Simulation summary

Mg3TiTa3N8 (space group #166), neutral point defect Ta(Mg), 30-atom cell, μ_i = μ_i(pure element) by r²SCAN → formation energy -0.4 eV
ordered GaP0.875As0.125 (space group #156), neutral point defect V(Ga) (site 2 of 8), 48-atom cell, μ_i = μ_i(pure element) by MACE-MPA-0 (machine-learned potential) → formation energy 3.1 eV
CdHgZnTe3 (space group #156), neutral point defect Zn(Hg) (site 1 of 2), 36-atom cell, μ_i = μ_i(pure element) by HSE06 → formation energy -0.7 eV
KNa2ScI6 (space group #146), neutral point defect V(I) (site 2 of 2), 30-atom cell, μ_i = μ_i(pure element) by PBEsol → formation energy 2.8 eV